Within r²SCAN, a nanosheet of ordered Ge0.5Sn0.5Te2 is found to have a computed band gap of 0.0 eV.
tetragonal AgAl [P4/mmm, tetragonal] was studied in r²SCAN, where its density of states within about 0.2 eV of the Fermi level equals 0.362 states/eV per atom.